Calculated properties

compound  space group  method  remark  m$_e$* [m0]
La$_2$SrBaF$_{10}$  I4/mmm  PBEsol  doubtful  9.05
PbLi$_2$S$_2$Se  Cmc2$_1$  PBEsol  -  0.69